Q: What does DFT (r2SCAN) give for a (110) film of RhCo (about 9 Å thick ({100} on the underlying cubic axes), with Nb for the outermost Co)?
A: The density of states N(E) averaged over approximately EF ± 0.2 eV is 0.948 states/eV per atom, the spin polarisation near the Fermi level is -33.95 % and the maximum local spin moment is 2.168 μB.

Task: estimate the DFT-PBEsol result for the (100) face of lanthanum nickel copper silicide LaNiCuSi2 (space group P4/nmm) (4.1 Å slab).
Answer: density of states N(E) averaged over approximately EF ± 0.2 eV 0.422 states/eV per atom

Q: What does hybrid DFT (HSE06) give for the (10-11) face of titanium carbide Ti4C (space group R-3m) (10.3 Å slab)?
A: The density of states N(E) averaged over approximately EF ± 0.2 eV is 0.612 states/eV per atom.

Q: What does hybrid DFT (HSE06) give for the (110) face of ordered Hf0.8Zr0.2Co (space group P4/mmm) (8.8 Å slab) (remark: doubtful)?
A: The density of states N(E) averaged over approximately EF ± 0.2 eV is 0.480 states/eV per atom and the maximum local spin moment is 1.611 μB.

Q: What does DFT (r2SCAN) give for the (100) face of strontium palladium manganese germanide SrPdMnGe2 (space group I-4m2) (6.4 Å slab)?
A: The density of states N(E) averaged over approximately EF ± 0.2 eV is 0.476 states/eV per atom, the spin polarisation near the Fermi level is -10.37 % and the maximum local spin moment is 3.834 μB.

Task: estimate the hybrid DFT (HSE06) result for the (110) face of MgSc2Ir intermetallic (space group Fm-3m) (9.4 Å slab).
Answer: density of states N(E) averaged over approximately EF ± 0.2 eV 0.639 states/eV per atom

Q: What does DFT (r2SCAN) give for the (100) face of yttrium platinum silicide YPt2Si (space group Pnma) (7.3 Å slab)?
A: The density of states N(E) averaged over approximately EF ± 0.2 eV is 0.673 states/eV per atom.

Task: estimate the vdW-DF-cx result for the (100) face of rutile CrO2 (4.4 Å slab).
Answer: density of states N(E) averaged over approximately EF ± 0.2 eV 0.346 states/eV per atom, spin polarisation near the Fermi level 99.99 % and maximum local spin moment 2.024 μB

Q: What does DFT-PBEsol give for Fe2Si (space group P-62m)?
A: The density of states N(E) averaged over approximately EF ± 0.2 eV is 0.668 states/eV per atom, the spin polarisation near the Fermi level is -52.97 % and the maximum local spin moment is 2.206 μB.

Q: What does hybrid DFT (HSE06) give for the (11-20) face of rubidium tungsten chloride RbWCl6 (space group R-3m) (14.2 Å slab)?
A: The density of states N(E) averaged over approximately EF ± 0.2 eV is 0.639 states/eV per atom.

Q: What does DFT (LDA) give for a (010)-oriented slab of TaPd6Cu5 intermetallic (t_film ≈ 12 Å, surface ∥ parent {110}_tet, Ag replacing the outermost Cu)?
A: The density of states N(E) averaged over approximately EF ± 0.2 eV is 0.312 states/eV per atom.

Task: estimate the DFT (r2SCAN) result for the (001) face of Mg8Bi intermetallic (space group I4/mmm) (8.9 Å slab) (remark: doubtful).
Answer: density of states N(E) averaged over approximately EF ± 0.2 eV 0.505 states/eV per atom